First-principles data

crystal & space group & theory & average distance from Nb to its 7 nearest neighbors [angstrom] \\
\hline
HfNbO4 & Pc, monoclinic & GGA-PBE & 2.120 \\